Calculated properties

amorphous InGaZnO<sub>4</sub> slab, bare before O was replaced by 2 F at 3.4 per nm², recoil ejection of GaF from the surface, kick along the outward normal to the group GaF as a whole with ligands that it shared with its neighbours, which has 2 Ga-O, 2 Ga-F and 1 F-Zn bonds to the surface and whose Ga lies 1.52 Å below the highest atom, 1.16 nm² cell at 0 K / r2SCAN (remark: a learned potential made the glass) / mean Ga-O bond length between it and the substrate before the kick 1.91 Å / mean Ga-F bond length between it and the substrate before the kick 1.92 Å / interatomic distance in the F–Zn bond to the surface before momentum transfer 1.97 Å / Ga-F bond length within the group before the kick 1.88 Å / net Bader (AIM) charge on the group in the pre-recoil state 1.31 e / atoms-in-molecules (AIM) charge on the kicked Ga before the impulse 2.03 e
zinc blende GaAs [F-43m], Vac<sub>Ga</sub>-Si<sub>As</sub> associate, net spin 0 μB at charge 0 and 1 μB at charge -1 / HSE06 + one-dimensional multiphonon theory (remark: it has rearranged away from the named sites; the same atoms are lower as another defect; one charge is never the lowest (negative U); one vibration describes it poorly; such values missed their lab check badly, and real capture can be far faster) / direct MPE electron capture cross section at 300 K (initial charge 0) 6.9e-17 cm² / direct MPE electron capture cross section at 150 K (initial charge 0) 4.7e-17 cm² / direct MPE electron capture cross section at 450 K (initial charge 0) 8.9e-17 cm² / C<sub>n</sub> (300 K, direct multiphonon capture, defect charge q = 0 before capture) 3.3e-09 cm³/s / activation energy of the electron capture cross-section near 300 K, charge state 0 0.02 eV
(110)-oriented silicon in which every top surface atom carries one H atom, etch step (*Si)(*SiH)2Si• + CH2F2(g) → (*Si)(*SiH)2SiF + CH2F(g) (the dangling bond taking F from CH2F2), 1.25 nm² cell / HSE06-D3(BJ)//r2SCAN+rVV10 (remark: this method missed its lab check on barriers; semilocal DFT tends to lower or remove radicals' barriers) / activation energy from the adsorbed state 1.18 eV / ΔE<sub>TS</sub> vs. isolated reactants 1.05 eV / E<sub>a</sub>,rev (from adsorbed products) 1.63 eV / ΔE<sub>overall</sub> (maximum of later-state minus earlier-state energy, incl. desorption) 1.18 eV
Si–O bond cleavage in Si(OH)<sub>2</sub>F-OSi(OH)<sub>3</sub> (a cluster model of SiO<sub>2</sub>) by H<sub>3</sub>PO<sub>4</sub> in aqueous solution, 6 further explicit waters, etchant at 1 mol/L, associative path / LC-ωPBE-D3(BJ)/SMD//B3LYP-D4 (remark: this method missed its lab check) / complexation free energy at 25 °C (reactant complex minus separated reactants) 3.1 kJ/mol / Gibbs energy of activation Δ‡G for TS1 measured from the isolated reactants (formation of the Si-O bond, 25 °C) 32.2 kJ/mol / free energy of intermediate 1 (adduct) at 25 °C with respect to the separated reactants 19.6 kJ/mol / Gibbs free energy of the second transition state (H transfer) relative to the separated reactants at 25 °C 53.0 kJ/mol / ΔG(separated reactants → adduct Int2) at 25 °C 53.5 kJ/mol / free energy at 25 °C of the third activated complex (cleavage of the Si-O bond) with the separated reactants taken as zero 56.8 kJ/mol
Ga-substituted Pbca Hf<sub>0.25</sub>Zr<sub>0.75</sub>O<sub>2</sub> (antipolar orthorhombic), Ga/(all cations) = 6.25%, compensating O vacancy site fraction = 1.56%, stress-free, one quasi-random Zr23Hf7Ga2O63 cell / r2SCAN+rVV10 / average Bader charge per Ga atom 2.00 e / average Bader charge per Zr atom 2.69 e / average Bader charge per Hf atom 2.73 e / average Bader charge per O atom -1.35 e
Al4Sb3As [P-43m], Li on Al's site, an ordered alloy / HSE06 / emission bandwidth at 300 K for electron capture by a center of charge -1 0.25 eV
reaction Ru(C2H5)Cp(CO)2* + O* → Ru(C2H4)Cp(CO)2* + OH* on Ru(10-11) / RPBE//rev-vdW-DF2 (remark: this method puts whole depositions too far uphill; a ligand is bound by another atom than usual; an adsorbate's ring lies on the surface, and has nearly left its metal) / ΔE of reaction with adsorbates at infinite separation -0.99 eV
monoclinic HfO<sub>2</sub>(010) film contacted on both sides by W(110), W atom (bonded to 1 O at 2.17 Å and 10 W at 2.71 to 3.22 Å; bonded to the added O; 2.2 Å into the electrode from the electrode's outer plane) at interstitial O (2.5 Å into the electrode from the electrode's outer plane) in a stack / r2SCAN ΔSCF (remark: atoms' shifts narrowly missed their lab check; one small model of the interface) / W 4f CLS vs. the same atom with the defect absent 0.33 eV
Al2Sc [Fd-3m], free-standing 0.69 nm thick (100) film, 7 atomic layers, both faces Al-terminated, 300 K, current along the less conductive in-plane <110> axis, by projection on atomic spheres / r2SCAN (remark: the relaxation wasn't fully converged; magnetic here, unlike the bulk, perhaps spuriously; functionals differ widely on its moments) / ballistic conductance projected onto layer 7 from the top (Al), normalised to the total 6.9 %
clean InP(111)A-(2×2) surface, reaction PH2C(CH3)3(g) → PHC(CH3)3* + H* (dissociative adsorption; PHC(CH3)3 goes to the In atom and H to the P atom) at two bonded surface atoms (bare In and bare P), 1.80 nm² cell / r2SCAN+rVV10 / d(P–In) at the TS (bond formed) 2.60 Å / d(H–P) at the TS (bond formed) 1.66 Å / TS bond length of the P–H bond that is cleaved 1.80 Å / minimum possible magnitude of the imaginary frequency at the saddle point 705 cm⁻¹
bare Mo(110), Cl atom (bonded to 3 Mo of the surface) of reacted SiH3Cl (split into SiH2 (on Mo), H (on Mo) and Cl (on Mo)), coverage 0.89 per nm² / RPBE ΔSCF on r2SCAN+rVV10 geometries (remark: not checked against measurements; other products may be lower) / ΔBE(Cl 2p3/2) vs. Cl bonded to Si in SiH<sub>3</sub>Cl(g) (adsorbate-free surface work function Φ added) -2.37 eV
orthorhombic HfO<sub>2</sub> [Pca2<sub>1</sub>], H<sub>i</sub>-N<sub>O</sub> associate, charge -1, spin 1/2, on the O site with 3 Hf at a mean 2.10 Å, about C1 symmetry, nucleus: N with 1 H at 1.02 Å and 3 Hf at 2.09 to 2.24 Å, part of the defect, 3.46 Å from the atom with the most spin / HSE06 (remark: this charge is never the stable one; the electron may be partly the host's own) / ¹⁴N isotropic hyperfine coupling constant -0.13 MHz / nitrogen-14 anisotropic hyperfine parameter (A∥ − a)/2 0.13 MHz / ¹⁴N quadrupole coupling constant e²qQ/h 2.50 MHz / asymmetry of the EFG tensor 0.33 / Voronoi atomic spin population ρ 0.001 electrons
5-atom Nb nanocluster on a bare rutile TiO<sub>2</sub>(110) support, lowest flat-lying form / r2SCAN+rVV10 (remark: depends on the slab's thickness) / minimum intra-cluster Nb-Nb bond length 2.54 Å / minimum distance to surface O atoms 2.04 Å / net atomic charge summed over the cluster, Bader method 3.96 e / cluster net spin magnetic moment from Hirshfeld analysis 3.0 μB / E<sub>adh</sub> (vs. isolated cluster at its as-adsorbed geometry, positive if bound) 16.01 eV
AlN [P63mc], cleavage through a sheet of Ca on Al sites in the (10-10) plane, wurtzite structure, 1.62 Ca per nm² or 1 per 4 primitive cells of the plane, neutral cell, cut between atomic planes 1.79 Å apart, with Al and N outermost on both sides / PBEsol on rescaled r2SCAN geometries (remark: not checked against measurements; may depend on the slab's thickness) / segregation energy per Ca atom from the bulk to the relaxed fracture surface (negative for an embrittler) -3.17 eV / change in relaxed work of separation ΔW<sub>sep</sub>/W<sub>sep</sub>,0 relative to the pure crystal -17.4 % / relaxed work of separation W<sub>sep</sub> (both surfaces combined) 3.87 J m-2
c-In<sub>2</sub>O<sub>3</sub>, Vac<sub>In</sub>-Hf<sub>In</sub> associate, charge -1, spin 1/2, on the In site with 6 O at a mean 2.18 Å and the In site with 6 O at a mean 2.19 Å, about C1 symmetry, nucleus: In with 6 O at 2.10 to 2.27 Å, 2.22 Å from the atom with the most spin / HSE06 (remark: this charge is never the stable one) / Voronoi atomic spin population ρ -0.006 electrons / local s-channel spin population (PAW-sphere projection) -0.003 electrons / p contribution to the site's PAW-sphere spin magnetisation -0.006 electrons / d-orbital spin population in the atom's PAW sphere -0.001 electrons
diamond (110) (H-terminated apart from the reacting site), reaction SiH3* → SiH3(g) (desorption of a radical) at a surface C atom, a neighbouring C bears H, 1.07 nm² cell / rev-vdW-DF2//r2SCAN+rVV10 (remark: not checked against measurements) / energy change on desorption 2.78 eV